A C-for-N substitution in beta-Si₃N₄ (2c site of nitrogen (threefold axis), +1 charge state, off-site relaxed C, no scattering by free carriers, 1·10²⁰ defects per cm³, direction average) was studied in r2SCAN + T-matrix and Boltzmann transport (remark: this method missed its lab check on dopants that give free carriers; the defect's scattering is probably a little low; this method makes the pure crystal's conductivity far too high), where its phonon heat conductivity at a temperature of 200 K equals 229 W/m-K, its phonon heat conductivity at a temperature of 400 K equals 103 W/m-K and its phonon heat conductivity at a temperature of 600 K equals 66.8 W/m-K.
Within PBEsol (partly with r2SCAN force constants) + T-matrix and Boltzmann transport, W on Ge's site in rutile GeO2 [P42/mnm] (charge +1, 1 unpaired electron, no free-carrier scattering, 1e20 defects/cm³, averaged over directions) (remark: the same calculation in r2SCAN missed its lab check on dopants that give free carriers; the defect's scattering is probably a little low; leaves out scattering by the defect's spin or reorientation) is found to have a phonon heat conductivity at a temperature of 200 K of 52.8 W/m-K, a phonon heat conductivity at a temperature of 400 K of 25.7 W/m-K and a phonon heat conductivity at a temperature of 600 K of 17.1 W/m-K.
Within r2SCAN + T-matrix and Boltzmann transport, substitutional W in diamond (C) (q = +2, W relaxed off-site, no electron–phonon scattering, defect density 1e20 cm⁻³) (remark: this method missed its lab check on dopants that give free carriers) is found to have a phonon heat conductivity at a temperature of 200 K of 413 W/m-K, a phonon heat conductivity at a temperature of 400 K of 310 W/m-K and a phonon heat conductivity at a temperature of 600 K of 300 W/m-K.
Within r2SCAN + T-matrix and Boltzmann transport, Ir on Zn's site in ZnInGaO4 [R3m] (ordered model, charge +3, no free-carrier scattering, 1e20 defects/cm³, averaged over directions) (remark: this method missed its lab check on dopants that give free carriers; the defect's scattering is probably a little low; the real, disordered material conducts heat much less well) is found to have a phonon heat conductivity at a temperature of 200 K of 24.4 W/m-K, a phonon heat conductivity at a temperature of 400 K of 12.2 W/m-K and a phonon heat conductivity at a temperature of 600 K of 8.28 W/m-K.
Within r2SCAN + T-matrix and Boltzmann transport, interstitial P in cubic BAs [F-43m] (charge +1, no free-carrier scattering, 1e20 defects/cm³) (remark: this method missed its lab check on dopants that give free carriers) is found to have a phonon heat conductivity at a temperature of 200 K of 98.5 W/m-K, a phonon heat conductivity at a temperature of 400 K of 79.2 W/m-K and a phonon heat conductivity at a temperature of 600 K of 68.6 W/m-K.
A Pb-for-Ga substitution in wurtzite GaN (charge state -1, free-carrier scattering neglected, defect concentration 1 × 10²⁰ cm⁻³, directionally averaged) was studied in PBEsol (partly with r2SCAN force constants) + T-matrix and Boltzmann transport (remark: the same calculation in r2SCAN missed its lab check on dopants that give free carriers; the defect's scattering is probably a little low), where its phonon heat conductivity at a temperature of 200 K equals 93.9 W/m-K, its phonon heat conductivity at a temperature of 400 K equals 60.2 W/m-K and its phonon heat conductivity at a temperature of 600 K equals 46.1 W/m-K.
Interstitial Mn in 3C-SiC [F-43m] (charge +1, no free-carrier scattering, 1e20 defects/cm³) was studied in r2SCAN + T-matrix and Boltzmann transport (remark: this method missed its lab check on dopants that give free carriers; the defect's scattering is probably a little low; may not be converged in the phonon mesh), where its phonon heat conductivity at a temperature of 200 K equals 384 W/m-K, its phonon heat conductivity at a temperature of 400 K equals 200 W/m-K and its phonon heat conductivity at a temperature of 600 K equals 140 W/m-K.
Within HSE06 (partly with r2SCAN force constants) + T-matrix and Boltzmann transport, a W-for-In substitution in zinc-blende InP (charge state q = 0, spin S = 1/2, defect density 1×10²⁰ cm⁻³) (remark: the same calculation in r2SCAN missed its lab check; leaves out scattering by the defect's spin or reorientation; from a small supercell, whose images affect the defect strongly) is found to have a phonon heat conductivity at a temperature of 200 K of 49.0 W/m-K, a phonon heat conductivity at a temperature of 400 K of 27.1 W/m-K and a phonon heat conductivity at a temperature of 600 K of 18.6 W/m-K.